## bare, unpassivated (001) surface of the monoclinic polymorph of HfO2, surface Hf atom (bonded to 5 O, and to C of the adsorbate; 0.7 Å below the adsorbate-free surface's top heavy atom) beside intact adsorbed InMe3, coverage 0.95 per nm²
HSE06 ΔSCF on r²SCAN+rVV10 geometries results
remark: its lab check passed, but had no case like this; the surface is metastable, as it has a lower form; its calibration, in a metal, may not carry over; less sure for a transition metal in a compound
Hf 4f7/2 core-level binding energy (CLBE, from the surface's pre-adsorption vacuum level, aligned to one measured peak): 22.12 eV